CsTlSiCl5Br (space group Imm2) was studied in SevenNet-0 (machine-learned potential), where its volume per atom equals 31 Å³ per atom.
KNaCs2Se2 (space group P4mm) was studied in DFT (r2SCAN), where its volume per atom equals 41 Å³ per atom.